Simulation summary

vdW-DF-cx run on Sc2TaB2 (space group C2/c) finished: density of states within about 0.4 eV of the Fermi level = 0.773 states/eV per atom
r2SCAN run on Al4CoMn3 (space group No. 123), Ge substitutional on Al (12-fold site), 1 of 16 replaced finished: density of states within about 0.4 eV of the Fermi level = 0.463 states/eV per atom, spin polarisation near the Fermi level = -27.93 %, net spin moment of the cell = 31.58 μB, largest spin moment on one atom = 2.886 μB